PW6B95-D3(BJ)//ωB97X-D3(BJ) run on the gas-phase abstraction Rh(Me-amd)(CO)2 + NH2 → Rh(CH3NC(CH2)NCH3)(CO)2 + NH3, Me-amd: N,N'-dimethylacetamidinate (remark: the same calculation in ωB97M-V missed its lab check on transition metals' reaction enthalpies) finished: enthalpy of reaction at 298 K = -47.9 kJ mol⁻¹
G0W0@ωB97X-D3(BJ)//ωB97X-D3(BJ) run on gaseous In(PH3), name: (phosphine)indium (remark: not checked against measurements) finished: electron binding energy of occupied level 1, numbered downward from the highest with degenerate levels taken together = 5.2 eV, electron binding energy of occupied level 2, numbered downward from the highest with degenerate levels taken together = 9.0 eV, electron binding energy of occupied level 3, numbered downward from the highest with degenerate levels taken together = 9.4 eV, electron binding energy of occupied level 4, numbered downward from the highest with degenerate levels taken together = 12.1 eV, electron binding energy of occupied level 5, numbered downward from the highest with degenerate levels taken together = 12.4 eV, electron binding energy of occupied level 6, numbered downward from the highest with degenerate levels taken together = 14.3 eV
r2SCAN on HSE06 geometries run on 2H-AlN, substitutional Mg impurity at the Al site paired with a substitutional Hf impurity at the Al site, charge -1, spin 1/2, about Cs symmetry, nucleus: N with 3 Al at 1.87 to 1.89 Å and 1 Hf at 2.12 Å, 2.12 Å from the atom with the most spin (remark: rough, as it's sensitive to the k-mesh; in a test radical the isotropic part was over 25% off the all-electron value) finished: ¹⁴N isotropic hyperfine coupling constant = 7.99 MHz, ¹⁴N dipolar HFCC A_dip (A∥ = A_iso + 2A_dip) = 1.31 MHz
r2SCAN ΔSCF on r2SCAN+rVV10 geometries run on α-cristobalite SiO2(101) with 4.9 OCH3 per nm², O atom (in CO; bonded to C) of reacted CO (turned into C2H3O (with CH3 from the slab, on O)), coverage 0.61 per nm² (remark: its lab check passed, but had no case like this; other products may be lower) finished: O 1s binding energy (referenced to the vacuum level of the adsorbate-free surface, calibrated to one measured line) = 536.58 eV, O 1s CLS relative to the substrate component = -0.27 eV, initial-state part of BE(O 1s) − BE(substrate O 1s) = -0.45 eV, final-state contribution to the O 1s core-level shift relative to the substrate peak = 0.18 eV
RPBE on r2SCAN+rVV10 geometries run on single Zr atom on free-standing ML 1H-MoSe2 with a pair of nearest-neighbour vacant Se columns (remark: not checked against measurements; leaving the opening costs more; at its deepest site the atom has taken the place of one Mo, which it pushed off) finished: ΔE‡ for passage through the sheet from the most stable site = 0.84 eV
r2SCAN+rVV10//rev-vdW-DF2 run on HCN on Al-terminated ZrAl3(110) with the ZrAl₃-type (D0₂₃) structure (remark: the same calculation in rev-vdW-DF2 missed its lab check on binding energies) finished: adsorption Gibbs free energy ΔG_ads(T, p) at T = 200 °C and p = 10 Pa, harmonic approximation = -0.66 eV, adsorption Gibbs free energy ΔG_ads(T, p) at T = 300 °C and p = 10 Pa, harmonic approximation = -0.40 eV, adsorption Gibbs free energy ΔG_ads(T, p) at T = 400 °C and p = 10 Pa, harmonic approximation = -0.14 eV
r2SCAN run on Fe at the coincidence interface of Ru(0001) with β-Si3N4(0001), substituting for Ru 1.2 Å from the interface plane, one solute atom per 1.58 nm², matched at 25:3 surface cells, rotated by 30°, Si3N4 strained by 2.6% and 2.6% (remark: not checked against measurements; an idealized interface, with no sites tried inside the Si3N4) finished: E_seg vs. substitutional solute in bulk Ru (E_seg < 0: segregation favored) = -0.42 eV
BEEF-vdW on rev-vdW-DF2 geometries run on bare rutile TiO2(110), ordered monolayer of the thiol C6H6S (R-SH → RS* + H*, R = phenyl, H* on a surface anion), 2.61 molecules per nm², 1 per cell (remark: not checked against measurements; sensitive to the slab's thickness) finished: SAM formation energy per molecule vs the unfunctionalized surface and gas-phase precursor (negative if exothermic) = -0.66 eV